With r2SCAN-D4/SMD//B3LYP-D4 with no outer waters, we obtain for the aqueous conversion of [Zr(H2NSO3)(OH)3(H2O)3] (capped octahedral, singlet, ligand bound by 1 sulfuryl O) to [Zr(H2NSO3)(OH)3(H2O)2] (octahedral, singlet, ligand bound by 1 sulfuryl O) (balanced by liquid water; ligand, in any protonation state: sulfamate) (remark: not checked against measurements) a standard Gibbs energy change at 25 °C of -14.3 kJ/mol. Calculations on the aqueous conversion of [WO(OH)3(H2O)2] (distorted octahedral, doublet) to [WO(OH)3(H2O)] (trigonal bipyramidal, doublet) (balancing H2O in the liquid state) with ωB97M-V/SMD//B3LYP-D4 with no outer waters (remark: not checked against measurements) yield a standard Gibbs energy change at 25 °C of -7.4 kJ/mol. Calculations on the aqueous conversion of [Cu(C2H3N3)(H2O)2]⁺ (T-shaped, singlet, ligand bound by 1 ring N, protonated at ring N) to [Cu(C2H3N3)(H2O)]⁺ (linear, singlet, ligand bound by 1 ring N, protonated at ring N) (balanced by liquid water; ligand, in any protonation state: 1,2,3-triazole) with LC-ωPBE-D3(BJ)/SMD//B3LYP-D4 with no outer waters (remark: not checked against measurements) yield a standard Gibbs energy change at 25 °C of -4.0 kJ/mol. Calculations on the aqueous conversion of [Zr(O2)(OH)2(H2O)2] (roughly trigonal prismatic, singlet, ligand bound by 2 O) to [Zr(HO2)(OH)3(H2O)2] (octahedral, singlet, ligand bound by 1 O, protonated at O) (balanced by liquid water; ligand, in any protonation state: peroxide) with LC-ωPBE-D3(BJ)/SMD//B3LYP-D4 with no outer waters (remark: not checked against measurements) yield a standard Gibbs energy change at 25 °C of 15.4 kJ/mol.